Simulation summary

monoclinic ZrO2, space group P21/c, doped with cadmium (6.25% of cation sites) and containing 3.12% compensating oxygen vacancies (σ = 0, single SQS configuration, Zr30Cd2O62) was studied in LDA (remark: not checked against measurements), where its energy referenced to the polar Pca21 structure equals -30.5 meV per formula unit.
CH3CH2CH3* dissociation into CH3CHCH3* and H* on the Si-terminated C49-TiSi2(021) surface (a < c < b) was studied in harmonic transition-state theory on RPBE//rev-vdW-DF2 (remark: the reactant is unbound in this method, so this means little), where its base-10 logarithm of the forward reaction rate constant in s⁻¹ at 200 °C equals -5.2, its base-10 logarithm of the forward reaction rate constant in s⁻¹ at 300 °C equals -2.1 and its base-10 logarithm of the forward reaction rate constant in s⁻¹ at 400 °C equals 0.0.
N on C's site next to interstitial N in 4H-SiC [P63mc] (4H polytype, charge +1, spin 1/2, on the quasi-cubic site of C, about Cs symmetry) was studied in r2SCAN on HSE06 geometries, where its total spin population on the C atoms equals 0.81 electrons, its total spin population on the N atoms equals 0.08 electrons and its total spin population on the Si atoms equals 0.11 electrons.
the dissociative (e,2e) reaction of gas-phase AsF leading to F⁺ and atomic As was studied in CCSD(T)//ωB97X-D3(BJ) (remark: not checked against measurements), where its reaction threshold energy from thermochemistry at 0 K equals 21.43 eV.